LuCuO2 (P6_3/mmc, hexagonal) | r2SCAN+D3(BJ)-ATM | energy of formation -2.59 eV per atom
Zn3SiAl (P6_3mc, hexagonal) | DFT-PBEsol | energy of formation 0.12 eV per atom
BaCu2P4 (Fddd, orthorhombic) | DFT-PBEsol | energy of formation -0.31 eV per atom
discandium carbide (R-3m, rhombohedral) | DFT-PBEsol | energy of formation -0.50 eV per atom